Crystal  Symmetry  Case  Method  Remark  Result
surface-fluorinated monoclinic HfO$_2$($\bar{1}$11) (F coverage: 18.3 atoms/nm²)  -  ligand transfer F* + AlH(CH3)2 → H* + AlF(CH3)2, which hands H to a top Hf atom (originally bonded to 5 F and 3 O), simulation cell with a 1.31 nm² cross-section parallel to the surface  RPBE//r²SCAN+rVV10  r2SCAN+rVV10 missed its lab check on barriers; a lower path may exist; other bonds change too; the starting site has a lower form; the surface is metastable, as it has a lower form  activation barrier relative to the adsorbed state 1.13 eV; ΔE$_{TS}$ (relative to the separated reactants) 0.57 eV; energy barrier of the back reaction from the adsorbed products 1.94 eV; overall energy barrier, desorption included (largest energy rise from any state to any later state) 1.13 eV
amorphous SiO$_2$ surface with an OH density of 4.1 nm⁻²  -  reaction O-H* + HfCl4 → O-HfCl3* + HCl at a full inhibitor layer of butyltrihydroxysilane (bound by Si(nBu)(OH)3 + H* → SiC4H11O2* + H2O; 2.8 per nm²), less one molecule per cell,, 1.45 nm² surface unit cell, gas-phase pressure of 10 Pa  transition-state theory on r²SCAN+rVV10  not checked against measurements; one patch of a glass that a learned potential made; the slab has a lower form; with estimated vibrations  E$_a$ for desorption of the gaseous product (Arrhenius, 250 °C) 0.31 eV; log10 A (s⁻¹) for desorption of the gaseous product at 250 °C 15.6; 250 °C desorption rate constant of the gaseous product, as log10(k/s⁻¹) 12.7
gaseous AlMe2  -  -  ωB97M-V//PBE0-D3(BJ)  -  spin multiplicity of the ground state 2
anatase (TiO$_2$)_8 containing 3 substitutional Hf at Ti positions  -  one quasirandom arrangement, sp. gr. P2, ideal anatase axes labeled so that a ≤ b, monodomain at T = 0 K, cell parameters fixed at zero-stress values  r²SCAN+rVV10 with PBEsol's Born charges and ε∞  this method missed its lab check  large-signal permittivity along b over ±1 MV/cm 69.0; polarisation response to a 1 MV/cm field along b, in the less polarisable sense 5.25 μC/cm2; charged energy density for a b-axis field of 1 MV/cm with the dielectrically stiffer polarity 2.11 J/cm³; induced polarization along b at 1 MV/cm for the field polarity with the larger response 6.79 μC/cm2; energy-storage density W at E = 1 MV/cm (E ∥ b, softer polarity) 2.56 J/cm³
bare Ge(100), with buckled dimers (p(2×2))  -  B2H6 adsorbed, 1.28 nm² cell  transition-state theory on rev-vdW-DF2//r²SCAN+rVV10  this method missed its lab check on desorption  Arrhenius activation energy of molecular desorption at 250 °C 0.23 eV; log10(k$_{des}$/s⁻¹) for molecular desorption at 150 °C 12.0; log10(k$_{des}$/s⁻¹) for molecular desorption at 250 °C 12.5; log10(k$_{des}$/s⁻¹) for molecular desorption at 350 °C 12.9; log10(k$_{des}$/s⁻¹) for molecular desorption at 450 °C 13.1
splitting of C$_2$H$_5$* into CH$_3$* and CH$_2$* on the (010) face of NiSi terminated by nickel and silicon (b the shortest axis, c the longest)  -  -  optB88-vdW//rev-vdW-DF2  the same calculation in rev-vdW-DF2 missed its lab check  reaction barrier measured from the adsorbed reactant 2.17 eV
Cl substituting for Si at the Σ9 (221)[1-10] symmetric tilt grain boundary in fluorite CoSi2  -  X_Si substitutional at the GB, distance to GB plane 2.7 Å, one X atom per 1.27 nm²  r2SCAN  not checked against measurements  solute segregation energy, referenced to a substitutional site in bulk CoSi$_2$ (negative values favour segregation) -0.08 eV
InGaZnO4  P2/m  Si on Ga's site next to a vacancy of In, Ga and Zn ordered in rows, charge -2, C1 symmetry, local vibrational mode: the highest of 4, mainly a stretch of O-Si  RPBE at r²SCAN's lattice  its lab check passed, but had no case like this  harm. freq. 902 cm-1
V_OH defect (one H inside an O vacancy) in a-In-Ga-Zn-O with In:Ga:Zn = 2:3:1  -  mean value over the sites  HSE06  a learned potential made the glass; not checked against measurements; the RPA puts such levels lower in energy; some of its traps are shallow in r2SCAN, and may ionise in a larger cell  (+1/−1) level's depth below the conduction band minimum -0.59 eV; E$_c$ − E(+1/-1), both charge states taken after any downhill hop -0.67 eV
hydroxylated monoclinic ZrO$_2$ ($\bar{1}$11) surface with a bridging OH density of 4.5 nm⁻²  -  reaction O-H* + Ru(EtCp)2 → O-Ru(EtCp)* + EtCpH (Ru(EtCp)2 = bis(ethylcyclopentadienyl)ruthenium) at a full inhibitor layer of butanethiol (bound by BuSH + OH* → C4H9S* + H2O; 3.0 per nm²), less one molecule per cell,, 1.33 nm² surface unit cell, gas-phase pressure of 10 Pa  transition-state theory on ωB97M-V//r²SCAN+rVV10  not checked against measurements; from a constrained structure, not a true saddle; other bonds change too; with estimated vibrations  common logarithm of the net per-site reaction rate in s⁻¹ at 150 °C, competition from other reactions ignored -21.9; common logarithm of the net per-site reaction rate in s⁻¹ at 250 °C, competition from other reactions ignored -18.0; common logarithm of the net per-site reaction rate in s⁻¹ at 350 °C, competition from other reactions ignored -15.3
P42/nmc-phase HfO$_2$ whose cation sites are 6.25% B and whose O sites are 1.56% vacant, the vacancies compensating the dopant  -  zero stress, one Hf$_{30}$B$_2$O$_{63}$ special quasirandom structure (SQS)  r²SCAN+rVV10  the tetragonal cell is distorted, and is tetragonal only on average  ECN(B) 3.0; average bond length of B 1.405 angstrom; ECN(Hf) 6.4; average bond length of Hf 2.121 angstrom; ECN(O) 3.1; average bond length of O 2.052 angstrom
surface reaction SiClI* → SiCl* + I* on the Si-terminated PtSi(011) surface (axes b < a < c)  -  -  optB88-vdW//rev-vdW-DF2  not checked against measurements  energy of reaction with all species adsorbed separately -0.45 eV
Si_Al in RhAl(110) (Al/Rh-terminated, site depth 2.2 Å)  -  -  r²SCAN+rVV10 on rescaled rev-vdW-DF2 geometries  the same calculation in rev-vdW-DF2 missed its lab check on pure metals  substitution energy E$_{sub}$ (Si on the Al site, elemental solid reference states) 0.52 eV; segregation energy relative to the equivalent site 4.3 Å below the surface (negative if this site is favored) -0.29 eV
surface reaction AlBrCl* → AlCl* + Br* on the Al-terminated γ-TiAl(110) surface  -  -  rev-vdW-DF2  -  Al–Br distance in the transition state, breaking bond 3.27 angstrom; TS imaginary mode frequency with a frozen slab (absolute value) 45 cm-1; net atomic Bader charges summed over the adsorbate in the transition state -1.01 e; ΔE$_{ZPE}$‡ for the forward reaction -0.01 eV
monolayer In$_2$S$_3$ in the α-In$_2$Se$_3$ structure  -  ε$_{biaxial}$ = -2%, optimised from a polar initial guess, 4-coordinated metal side down and 6-coordinated side up  PBEsol  not checked against measurements; another form is lower than the polar one  computed E$_{gap}$ 1.22 eV
Si2N2O  Cmc21  Fe on Si's site, charge 0, spin 2, about C1 symmetry, nucleus: N with 2 Si at 1.70 Å and 1 Fe at 1.88 Å, 1.88 Å from the atom with the most spin  HSE06  -  smallest-magnitude principal value of the ¹⁴N hyperfine tensor 6.04 MHz; intermediate-magnitude principal value of the ¹⁴N hyperfine tensor 9.05 MHz; ¹⁴N HFC tensor principal value of greatest magnitude 10.4 MHz; core-polarization contribution to the ¹⁴N isotropic hyperfine coupling constant -2.06 MHz
β-Si$_3$N$_4$(10$\bar{1}$0) with surface densities of 4.5 nm⁻² for NH$_2$ and 4.5 nm⁻² for NH  -  band of the Si-N stretch of NH2 bonded to Si (mixed with the motion of the slab's own bonds; 3 modes per cell), cell covering 1.3 square nanometres  PBEsol  such values missed their lab check in r2SCAN+rVV10  intensity-weighted centroid of the harmonic frequencies 847 cm-1
pair of neutral Ar and Pb atoms in vacuum  -  lowest potential curve found, separated-atom asymptote set to zero  scalar-relativistic Hartree-Fock  not checked against measurements; lacks spin-orbit coupling, which matters here  potential energy of interaction with the atoms 1 Å apart 186.0 eV; potential energy of interaction with the atoms 1.1 Å apart 126.8 eV; potential energy of interaction with the atoms 1.2 Å apart 87.86 eV; potential energy of interaction with the atoms 1.3 Å apart 61.39 eV; potential energy of interaction with the atoms 1.4 Å apart 43.05 eV; potential energy of interaction with the atoms 1.5 Å apart 30.24 eV
the aqueous cleavage of the Ge-O bond of Ge(OH)3-OSi(OH)3 (a cluster model of SiGe's oxide) by HF with H3O⁺  -  3 further explicit waters, etchant at 1 mol/L, its parts already together, an alternative to the lowest path found, associative path  ωB97M-V/SMD//B3LYP-D4  this method missed its lab check  ΔG‡ at 25 °C (maximum rise in G from the reactants or any prior minimum) 33.3 kJ/mol
SnS$_2$ monolayer on a polar single-layer CuInP$_2$Se$_6$ substrate  -  √3×√3 on 1×1 cells, rotated by 30°, the polar layer strained to fit, as the polar layer's dipole switches from away from SnS2 to toward it  HSE06-D3(BJ) on r²SCAN+rVV10 geometries  not checked against measurements  change in electrostatic potential difference (top vacuum minus bottom vacuum) 0.695 V
elementary step BHCl* + * → BCl* + H* on Co(0001)  -  -  rev-vdW-DF2  not checked against measurements  energy of reaction with all species adsorbed separately -0.24 eV
a-GaZnO (Ga:Zn = 2:1)  -  Ga atom (neighbours O at 1.85, 1.88 and 1.89 Å; nearest metal Ga at 3.04 Å; 1.84 Å from the defect) with the most spin in its sphere at an O vacancy holding one H (charge 0; as H on metal; the missing O was bonded to 2 Ga and 1 Zn; nearest metals Ga at 1.8 Å, Ga at 2.1 Å, Zn at 2.4 Å, Ga at 3.6 Å and Ga at 3.6 Å)  r2SCAN  a learned potential made the glass; it may ionize in a larger cell; this form is never the stable one in HSE06  s-orbital spin population in the atom's PAW sphere 0.186 electrons; spin-up minus spin-down p occupancy of the atom's PAW sphere 0.115 electrons; d-orbital spin population in the atom's PAW sphere 0.001 electrons
gas-phase ligand exchange Pt(acac)2 + SiH2Cl2 → Pt(acac)Cl + SiH2ClOC(CH3)(CHC(CH3)(O))  -  acac: acetylacetonate  ωB97X-D3(BJ)  -  S(TS) − ΣS(isolated starting reactants) at 298 K and 1 bar for step 2 of 2 on the singlet path -173.5 J/(mol K); zero-point vibrational energy (ZPVE) of the transition state relative to the separated reactants for singlet step 2 of 2 2.4 kJ/mol
moly disilicide  I4/mmm  Si-site Pt (Pt$_{\mathrm{Si}}$), chemical potentials bounded by the elemental phases or spontaneous vacancy formation, competing compounds not considered  optB86b-vdW on r²SCAN geometries  not checked against measurements; may not be converged with the cell's size  Pt impurity formation energy in the Mo-rich limit, referenced to bulk Pt 1.41 eV; Pt impurity formation energy in the Si-rich limit, referenced to bulk Pt 2.10 eV
fluorinated beta-Ga$_2$O$_3$(010), 11.6 F/nm²  -  reaction GaI* + F* + SiI4(g) → GaI2* + SiFI3(g) at a top Ga atom (originally bonded to 3 F and 2 O), simulation cell with a 1.37 nm² cross-section parallel to the surface  rev-vdW-DF2//r²SCAN+rVV10  not checked against measurements; a state may be metastable; the surface is metastable, as it has a lower form  ligand-uptake reaction energy -0.13 eV
gaseous Pd(allyl)F  -  name: (allyl)fluoropalladium  ωB97X-D3(BJ)  -  minimum center–ligand bond length r(Pd–C) 2.048 angstrom; longest Pd(center)–C(ligand) distance 2.114 angstrom; distance between Pd and F 1.942 angstrom; F-Pd-allyl angle 155 degrees
wurtzite gallium mononitride  P6$_3$mc  Ga-site Hg (Hg$_{\mathrm{Ga}}$), -1 charge state, 1 × 10²⁰ defects per cm³, excluding scattering by free carriers, isotropic average  HSE06 (partly with r²SCAN force constants) + T-matrix and Boltzmann transport  the same calculation in r2SCAN missed its lab check on dopants that give free carriers; from a small supercell, whose images affect the defect strongly  κ$_{lat}$ at 300 K with the defects modeled as pure mass disorder 109 W/m·K
gas-phase oxidative addition RhCp + CH3CH2I → Rh(C2H5)CpI  -  -  ωB97X-D3(BJ)  -  Δ‡S at 298 K and 1 bar (triplet path, vs. separated reactants) -152.6 J/(mol K); ΔZPE‡ relative to separated reactants (triplet path) -1.7 kJ/mol
polar orthorhombic (Pca21) Hf0.5Zr0.5O2 with Ce on 6.25% of the cation sites  -  (111) film at +3% biaxial strain, one quasi-random Hf15Zr15Ce2O64 cell, uniform polarization reversal with the polar and spacer layers swapping roles  r2SCAN  the same calculation in r2SCAN+rVV10 missed its lab check; real films switch at far lower fields  intrinsic E$_c$ from the steepest slope of the path (forward) 7.6 MV/cm; intrinsic E$_c$ from the steepest slope of the path (backward) 8.8 MV/cm
pair of neutral I and Hf atoms in vacuum  -  lowest potential curve found, separated-atom asymptote set to zero  scalar-relativistic Hartree-Fock  not checked against measurements; lacks spin-orbit coupling, which matters here  potential energy of interaction with the atoms 1.8 Å apart 13.52 eV; potential energy of interaction with the atoms 2 Å apart 4.664 eV; potential energy of interaction with the atoms 2.2 Å apart 0.238 eV; potential energy of interaction with the atoms 2.4 Å apart -1.825 eV
Cl atom loss from gaseous CrOCl$_4$ to form CrOCl$_3$  -  -  B2GP-PLYP-D3(BJ)//ωB97X-D3(BJ)  not checked against measurements; spin-contaminated  bond dissociation energy D_0 1.28 eV
a-SiC:H (42 at.% H, Si$_{40}$C$_{44}$H$_{60}$)  -  reaction Si-H + HF → Si-F + H2 of one molecule with one Si-H bond, at one 1.49 Å bond picked as typical, with the attacked Si bonded to 2 H and 2 C, and the leaving H to 1 Si, in the product  r²SCAN+rVV10  the glass is a bond-switching model  partial charge of the attacked silicon from Bader analysis 2.87 e; QTAIM charge of the molecule's F atom -0.89 e